Calculated properties

cubic yttrium oxide, pair made of an Al-on-Y substitution and a Hf-on-Y substitution, charge 0, spin 1/2, on the Y site with 6 O at a mean 2.28 Å and the Y site with 6 O at a mean 2.28 Å, about C1 symmetry, nucleus: Y with 6 O at 2.24 to 2.52 Å, with the most spin
functional: DD-PBE0 on HSE06 geometries
remark: hardly checked against measurements for such a metal; the orbital term is left out, and may be large; the isotropic part lacks core polarization
⁸⁹Y Fermi contact coupling a_iso: -60.5 MHz
⁸⁹Y uniaxial hyperfine constant (A∥ − a_iso)/2: -2.17 MHz

zircon-type hafnium silicate, pair made of a F-on-O substitution and an Y-on-Hf substitution, charge -1, spin 1/2, about Cs symmetry, nucleus: Y with 7 O at 2.20 to 2.37 Å and 1 F at 2.34 Å, part of the defect, 4.19 Å from the atom with the most spin
functional: HSE06 hybrid DFT
remark: this charge is never the stable one; the isotropic part lacks core polarization
⁸⁹Y Fermi contact coupling a_iso: -0.07 MHz
⁸⁹Y uniaxial hyperfine constant (A∥ − a_iso)/2: -0.02 MHz

tetragonal rutile tin dioxide, Y-on-Sn substitution, charge +1, spin 1, about C2v symmetry, nucleus: Y with 6 O at 2.12 to 2.40 Å, part of the defect, 2.4 Å from the atom with the most spin
functional: DD-PBE0 on HSE06 geometries
remark: the isotropic part lacks core polarization
⁸⁹Y Fermi contact coupling a_iso: 4.38 MHz
⁸⁹Y uniaxial hyperfine constant (A∥ − a_iso)/2: -0.02 MHz

ordered Hf0.5Zr0.5O2 [Pc, No. 7], Y-on-Hf substitution, polar orthorhombic phase, Hf and Zr in alternate (001) planes, charge 0, spin 1/2, about C1 symmetry, nucleus: Y with 7 O at 2.15 to 2.43 Å, part of the defect, 4.66 Å from the atom with the most spin
functional: PBEsol on HSE06 geometries
remark: a lower, rearranged state exists; the defect's images may have set the spin's place; the isotropic part lacks core polarization
⁸⁹Y Fermi contact coupling a_iso: -1.49 MHz
⁸⁹Y uniaxial hyperfine constant (A∥ − a_iso)/2: -1.54 MHz

alpha-Al2O3 [R-3c], Hf on Al's site next to Y on Al's site, charge 0, spin 1/2, about C3 symmetry, nucleus: Y with 6 O at 2.09 to 2.28 Å, part of the defect, 2.82 Å from the atom with the most spin
functional: r2SCAN on HSE06 geometries
remark: hardly checked against measurements for such a metal; the orbital term is left out, and may be large; the isotropic part lacks core polarization
⁸⁹Y Fermi contact coupling a_iso: -12.4 MHz
⁸⁹Y uniaxial hyperfine constant (A∥ − a_iso)/2: -0.88 MHz

A-lanthanum oxide, pair made of an Y-on-La substitution and an O vacancy, charge -1, spin 1/2, on the O site with 6 La at a mean 2.73 Å, about C1 symmetry, nucleus: Y with 6 O at 2.22 to 3.05 Å, part of the defect, 5.19 Å from the atom with the most spin
functional: PBEsol on HSE06 geometries
remark: this charge is never the stable one; the defect's images may have set the spin's place; the isotropic part lacks core polarization
⁸⁹Y Fermi contact coupling a_iso: -2.36 MHz
⁸⁹Y uniaxial hyperfine constant (A∥ − a_iso)/2: -0.98 MHz